First-principles data

Mo2STe3 (space group P3m1), +2% biaxial strain in the (0001) plane
functional: rev-vdW-DF2
a-axis lattice constant: 3.520 Å
cell length c: 27.00 Å
crystallographic density Dx: 6.957 g/cm³
mean nearest-neighbour distance: 2.652 Å
d_min(S–first shell): 2.478 Å
distance from S to its farthest first-shell neighbor: 2.479 Å

RuSe4 (space group C2/m), under biaxial strain of +3% in the (001) plane
functional: r²SCAN+rVV10
a-axis lattice constant: 12.12 Å
b-axis length: 3.904 Å
cell length c: 4.796 Å
crystallographic density Dx: 6.276 g/cm³
mean nearest-neighbour distance: 2.444 Å
d_min(Se–first shell): 2.414 Å

CS2 (space group Pnma), 1.5 GPa
functional: r²SCAN+D3(BJ)
a-axis lattice constant: 8.128 Å
b-axis length: 6.135 Å
cell length c: 5.414 Å
crystallographic density Dx: 1.873 g/cm³
mean nearest-neighbour distance: 1.550 Å
shortest distance between carbon and a neighbouring atom: 1.550 Å
expt.: CS2 (Cmce) at ambient pressure: density = 1.554 g/cm³

Sc3Ag3VSe8 (space group R-3m)
functional: GGA-PBEsol
a-axis lattice constant: 7.537 Å
cell length c: 19.88 Å
crystallographic density Dx: 5.814 g/cm³
mean nearest-neighbour distance: 2.641 Å

Y3ZrRh4 (space group P4/mmm), under biaxial strain of -1% in the (001) plane
functional: r²SCAN
a-axis lattice constant: 3.316 Å
cell length c: 13.97 Å
crystallographic density Dx: 8.316 g/cm³
mean nearest-neighbour distance: 2.876 Å
d_min(Y–first shell): 2.915 Å
distance from Y to its farthest first-shell neighbor: 3.521 Å

Ni7Zn3 (space group C2/m), FM state
functional: GGA-PBEsol
a-axis lattice constant: 12.71 Å
b-axis length: 3.584 Å
cell length c: 4.968 Å
crystallographic density Dx: 9.163 g/cm³
mean nearest-neighbour distance: 2.454 Å
conventional unit cell angle β: 103.7 °

Sn5Ge6C (space group Pm)
functional: r²SCAN
a-axis lattice constant: 7.228 Å
b-axis length: 4.148 Å
cell length c: 10.17 Å
crystallographic density Dx: 5.672 g/cm³
mean nearest-neighbour distance: 2.443 Å
conventional unit cell angle β: 90.35 °

LuBiO4 (space group I41/a)
functional: HSE
a-axis lattice constant: 5.259 Å
cell length c: 11.04 Å
crystallographic density Dx: 9.742 g/cm³
mean nearest-neighbour distance: 2.053 Å